DFT results

| Formula | Symmetry | Theory | Remark | Enthalpy of mixing ΔH_mix from the P-4m2 end members In2PSb and Al2PSb [meV/atom] |
|---|---|---|---|---|
| InAlPSb | Pmm2 | revPBE | doubtful: it includes the strain energy of another functional's geometry | 14.37 |